Computed values

r2SCAN predicts that palladium diantimonide in Pnnm has an absorption of a small sphere in water (400 to 700 nm) of 11 μm²/μm³ and an absorption of a small sphere in water (700 to 1350 nm) of 4.1 μm²/μm³.
r2SCAN predicts that Rh4IrIn5 in P4/mmm has an absorption of a small sphere in water (400 to 700 nm) of 19 μm²/μm³ and an absorption of a small sphere in water (700 to 1350 nm) of 6.8 μm²/μm³.
r2SCAN gives Y2ZnAl in Fm-3m an absorption of a small sphere in water (400 to 700 nm) of 13 μm²/μm³ and an absorption of a small sphere in water (700 to 1350 nm) of 3.3 μm²/μm³.
r2SCAN gives TaCo3Ga2 in P-3m1 an absorption of a small sphere in water (400 to 700 nm) of 8.2 μm²/μm³ and an absorption of a small sphere in water (700 to 1350 nm) of 3.2 μm²/μm³.
r2SCAN gives SrLaAgZn in F-43m an absorption of a small sphere in water (400 to 700 nm) of 32 μm²/μm³ and an absorption of a small sphere in water (700 to 1350 nm) of 8.4 μm²/μm³.
r2SCAN predicts that Ba3RhIn in C2/m has an absorption of a small sphere in water (400 to 700 nm) of 21 μm²/μm³ and an absorption of a small sphere in water (700 to 1350 nm) of 6.9 μm²/μm³.
r2SCAN gives TaCr4Al in F-43m an absorption of a small sphere in water (400 to 700 nm) of 10 μm²/μm³ and an absorption of a small sphere in water (700 to 1350 nm) of 2.3 μm²/μm³.
r2SCAN predicts that EuMgGa3 in I-4m2 has an absorption of a small sphere in water (400 to 700 nm) of 12 μm²/μm³ and an absorption of a small sphere in water (700 to 1350 nm) of 5.5 μm²/μm³.
r2SCAN gives PdCuAl2 in P4/mmm an absorption of a small sphere in water (400 to 700 nm) of 15 μm²/μm³ and an absorption of a small sphere in water (700 to 1350 nm) of 5.4 μm²/μm³.
r2SCAN gives MnRh2Ir in P4/mmm an absorption of a small sphere in water (400 to 700 nm) of 8.8 μm²/μm³ and an absorption of a small sphere in water (700 to 1350 nm) of 2.3 μm²/μm³.
r2SCAN+rVV10 predicts that YSc2Te4 in C2/m has an absorption of a small sphere in water (400 to 700 nm) of 8.9 μm²/μm³ and an absorption of a small sphere in water (700 to 1350 nm) of 5.7 μm²/μm³.
r2SCAN gives Sc6Ag5Sn in Immm an absorption of a small sphere in water (400 to 700 nm) of 22 μm²/μm³ and an absorption of a small sphere in water (700 to 1350 nm) of 10 μm²/μm³.
r2SCAN predicts that CaPd3Cu2 in P6/mmm has an absorption of a small sphere in water (400 to 700 nm) of 18 μm²/μm³ and an absorption of a small sphere in water (700 to 1350 nm) of 4.2 μm²/μm³.
r2SCAN+rVV10 gives Ge3As2Te6 in R3m an absorption of a small sphere in water (400 to 700 nm) of 7.5 μm²/μm³ and an absorption of a small sphere in water (700 to 1350 nm) of 1.8 μm²/μm³.
r2SCAN+rVV10 gives AgSn2GeTe4 in P2/m an absorption of a small sphere in water (400 to 700 nm) of 9.9 μm²/μm³ and an absorption of a small sphere in water (700 to 1350 nm) of 3.0 μm²/μm³.
r2SCAN gives Ca3Ni3Ga8 in Immm an absorption of a small sphere in water (400 to 700 nm) of 16 μm²/μm³ and an absorption of a small sphere in water (700 to 1350 nm) of 5.0 μm²/μm³.